Computed values

According to hybrid DFT (HSE06), Li13Mn4(PO4)3P4 (I-42m, tetragonal) has a calculated energy gap of 1.81 eV. According to DFT (r2SCAN), the (113) surface of Y2O2(CN2) (Fmmm) has a surface energy σ of 0.70 J m-2.